{"formula": "Zn4MoTi", "sg": "P4/mmm", "xc": "DFT-r2SCAN", "theoretical E_gap [eV]": 0.00}
{"formula": "ReMoV2", "sg": "F-43m", "xc": "DFT-PBEsol", "remark": "without LO-TO splitting", "highest optical phonon frequency at Γ [cm⁻¹]": 305}
{"formula": "SnSe", "sg": "Fmm2", "case": "at a pressure of 4 GPa", "xc": "r²SCAN+rVV10", "remark": "without LO-TO splitting", "highest optical phonon frequency at Γ [cm⁻¹]": 167}
{"formula": "β-SiC", "case": "+4.5% biaxial strain parallel to (111), zero out-of-plane strain", "xc": "HISS", "theoretical E_gap [eV]": 2.57, "experiment": "unstrained SiC (3C, F-43m): band gap 2.36 eV (298 K)"}
{"formula": "Al4Co5Si", "sg": "P4/mmm", "xc": "SevenNet-0 (machine-learned potential)", "single-crystal elastic constant C44 [GPa]": 109.2, "Poisson's ratio (Voigt–Reuss–Hill average)": 0.333, "longitudinal wave velocity of the polycrystalline aggregate [km/s]": 6.902, "polycrystalline shear wave velocity [km/s]": 3.451, "Debye temperature from elastic wave velocities [K]": 512.0}
{"formula": "VTiZr2N4", "sg": "P3m1", "xc": "r²SCAN+SOC", "theoretical E_gap [eV]": 0.00}
{"formula": "Pb4SbSe2Br", "sg": "I4/mmm", "xc": "PET-OMAD-S (machine-learned potential)", "E_f [eV atom⁻¹]": -0.40}
{"formula": "NiPt2Mg", "sg": "C2/m", "xc": "DFT-r2SCAN", "unit-cell edge length a [Å]": 5.601, "lattice parameter b [Å]": 7.113, "c-axis lattice parameter [Å]": 2.829, "ρ [g/cc]": 13.94, "mean nearest-neighbor separation [Å]": 2.668, "mean Ni–neighbor distance (12 nearest neighbors) [Å]": 2.718}
{"formula": "ordered Ta2.5Nb0.5C2", "sg": "P4/m", "xc": "DFT-HSE06", "theoretical E_gap [eV]": 0.00}
{"formula": "AuNCO", "sg": "Cmcm", "xc": "GW (G₀W₀@PBE)", "theoretical Eg^dir [eV]": 2.167}
{"formula": "orpiment (As2S3)", "sg": "P21/c", "xc": "r²SCAN+D3(BJ)", "lowest optical phonon frequency at Γ (imaginary shown as negative) [cm⁻¹]": 25.32}
{"formula": "B20 RuGe", "sg": "P213", "case": "uniaxially strained by -1% along [001]", "xc": "SOGGA", "strain energy per atom [meV atom⁻¹]": 0.844, "tension-positive uniaxial stress [GPa]": -1.852}